First-principles data

At the DFT (PBEsol) level, the (10-10) surface of ZrTc2 (P63/mmc) shows a WF of 3.89 eV.